Relaxed structures from a DFT study of the aqueous oxidation of the Ge-Si bond of Ge(SiH3)3-SiH3 (a cluster model of SiGe) by H2O2 with F⁻; 3 further explicit waters, its parts already together, multistep oxidation

They can include metastable forms and fragments. Learned potentials proposed many of the starting structures.

The reactants' complex (1 F, 1 Ge, 20 H, 5 O and 4 Si atoms, charge -1, singlet), relaxed in B3LYP-D4 in a continuum of water:
31
pbc="F F F"
Si 1.721 2.143 0.733
Ge 1.895 0.092 -0.483
Si 4.198 -0.554 -0.537
Si 0.68 -1.637 0.633
Si 1.175 0.429 -2.738
O -2.004 -0.994 -1.822
O -3.354 -1.485 -1.66
F -3.053 0.628 1.672
O -1.159 1.156 3.377
O -3.506 -1.805 0.995
O -2.283 1.392 -0.651
H 2.058 1.934 2.165
H 2.653 3.155 0.169
H 0.337 2.679 0.644
H 5.016 0.488 -1.211
H 4.717 -0.742 0.844
H 4.366 -1.833 -1.277
H 0.436 -2.784 -0.279
H -0.616 -1.144 1.155
H 1.491 -2.119 1.783
H 1.015 -0.876 -3.431
H 2.201 1.223 -3.464
H -0.111 1.166 -2.794
H -2.061 -0.073 -1.434
H -3.406 -1.676 -0.678
H -1.87 0.927 2.716
H -0.445 0.527 3.203
H -2.769 -2.338 1.329
H -3.316 -0.87 1.308
H -1.438 1.854 -0.544
H -2.567 1.137 0.278

The products' complex (1 F, 1 Ge, 20 H, 5 O and 4 Si atoms, charge -1, singlet), relaxed in B3LYP-D4 in a continuum of water:
31
pbc="F F F"
Si 0.816 -3.18 -1.118
Ge 1.737 -1.169 -0.179
Si 2.477 0.408 -1.831
Si 3.36 -1.556 1.552
Si -0.51 -0.698 2.049
O -3.92 0.291 0.288
O 0.285 -0.332 0.645
F -1.634 2.84 -1.294
O -1.671 0.23 -1.401
O 0.439 2.526 0.295
O -3.498 3.075 0.462
H 0.174 -3.975 -0.04
H -0.195 -2.842 -2.151
H 1.912 -3.972 -1.732
H 3.208 1.533 -1.199
H 1.318 0.921 -2.601
H 3.396 -0.32 -2.744
H 2.945 -2.674 2.435
H 3.525 -0.32 2.357
H 4.648 -1.9 0.897
H -1.443 -1.832 1.84
H -1.265 0.503 2.471
H 0.471 -1.075 3.099
H -3.887 1.263 0.431
H -0.972 -0.001 -0.76
H -0.331 2.683 -0.313
H -1.653 1.226 -1.422
H 0.422 1.564 0.451
H -3.16 0.141 -0.32
H -4.21 3.607 0.077
H -2.785 3.036 -0.244

An intermediate (1 F, 1 Ge, 20 H, 5 O and 4 Si atoms, charge -1, singlet), relaxed in B3LYP-D4 in a continuum of water:
31
pbc="F F F"
Si 3.094 2.908 0.728
Ge 1.55 1.077 0.564
Si 1.958 -0.09 2.621
Si 2.709 -0.352 -0.981
Si -0.957 1.61 0.09
O -3.926 -0.224 -1.161
O -3.403 -0.315 -2.5
F -2.7 1.923 -0.248
O -0.591 -2.611 0.071
O -0.901 -1.252 -2.276
O -3.277 -2.361 0.491
H 4.495 2.517 1.067
H 3.179 3.677 -0.549
H 2.674 3.889 1.773
H 1.188 -1.372 2.651
H 1.507 0.69 3.811
H 3.382 -0.459 2.883
H 2.555 0.117 -2.39
H 4.181 -0.445 -0.739
H 2.199 -1.754 -0.949
H -0.909 2.696 1.099
H -1.27 0.23 0.524
H -0.6 1.914 -1.317
H -3.524 0.617 -0.815
H -2.488 -0.702 -2.373
H -0.101 -2.081 0.717
H -1.542 -2.532 0.336
H -0.729 -1.747 -1.434
H -0.698 -1.882 -2.983
H -3.51 -1.6 -0.091
H -3.546 -2.086 1.38

An intermediate (1 F, 1 Ge, 20 H, 5 O and 4 Si atoms, charge -1, singlet), relaxed in B3LYP-D4 in a continuum of water:
31
pbc="F F F"
Si -0.383 -2.888 1.634
Ge -0.316 -1.255 -0.14
Si -1.123 -2.738 -1.865
Si -2.491 -0.327 0.351
Si 1.405 0.771 3.075
O 1.829 1.736 0.818
O 2.23 0.802 -0.198
F 1.185 0.154 4.599
O -0.349 2.836 -0.177
O 2.145 1.906 -2.743
O -0.586 1.742 -2.674
H 0.707 -3.907 1.51
H -1.641 -3.689 1.78
H -0.171 -2.262 2.977
H -2.338 -3.558 -1.552
H -0.09 -3.732 -2.293
H -1.477 -1.992 -3.114
H -2.487 0.534 1.573
H -2.993 0.558 -0.747
H -3.596 -1.312 0.581
H 2.331 -0.201 2.468
H 0.039 0.786 2.528
H 1.974 2.103 3.358
H 1.015 2.188 0.424
H 1.482 0.115 -0.206
H -0.261 3.791 -0.32
H -0.504 2.452 -1.078
H 2.639 1.313 -3.329
H 2.259 1.527 -1.84
H 0.392 1.739 -2.825
H -0.824 0.807 -2.575

An intermediate (1 F, 1 Ge, 20 H, 5 O and 4 Si atoms, charge -1, singlet), relaxed in B3LYP-D4 in a continuum of water:
31
pbc="F F F"
Si -2.167 -2.271 -2.799
Ge -0.621 -0.784 -1.735
Si -0.61 1.133 -3.171
Si 1.515 -1.769 -2.188
Si -0.897 -0.171 0.739
O -1.002 0.515 2.535
O -0.806 -0.522 3.53
F -2.953 1.73 3.281
O 2.2 1.909 -0.036
O 1.31 2.151 2.617
O 1.85 -0.115 4.062
H -3.559 -1.737 -2.742
H -2.195 -3.6 -2.12
H -1.875 -2.537 -4.238
H -0.221 0.863 -4.586
H -1.947 1.795 -3.218
H 0.346 2.162 -2.66
H 1.658 -3.103 -1.534
H 1.834 -1.967 -3.632
H 2.605 -0.912 -1.628
H 0.463 -0.682 1.038
H -2.034 -1.097 0.965
H -1.16 1.251 0.384
H 1.86 0.722 3.534
H 0.161 -0.426 3.748
H 2.391 0.986 -0.271
H 1.532 2.185 -0.683
H 1.633 2.086 1.69
H 0.424 1.726 2.595
H 2.402 -0.735 3.563
H -2.135 1.216 2.959

An intermediate (1 F, 1 Ge, 20 H, 5 O and 4 Si atoms, charge -1, singlet), relaxed in B3LYP-D4 in a continuum of water:
31
pbc="F F F"
Si -2.952 0.396 0.678
Ge -1.19 0.158 -0.953
Si -2.329 1.436 -2.655
Si -1.927 -1.987 -1.773
Si 0.421 -1.491 2.459
O 1.91 -1.568 1.646
O 2.924 -0.992 2.515
F 3.883 0.717 -1.297
O 0.854 2.27 0.873
O 3.364 1.333 1.394
O 2.083 -0.863 -1.022
H -4.345 0.124 0.199
H -2.769 -0.501 1.861
H -3.002 1.78 1.245
H -2.342 2.9 -2.345
H -3.761 1.085 -2.92
H -1.653 1.329 -3.986
H -1.598 -3.1 -0.829
H -1.251 -2.354 -3.057
H -3.391 -2.134 -2.051
H -0.491 -2.173 1.521
H 0.541 -2.221 3.742
H 0.048 -0.083 2.698
H 2.114 -1.162 -0.082
H 3.104 -0.098 2.069
H 0.393 1.601 0.316
H 0.863 3.072 0.328
H 3.73 1.186 0.5
H 2.464 1.71 1.221
H 1.199 -0.422 -1.087
H 3.107 0.052 -1.206
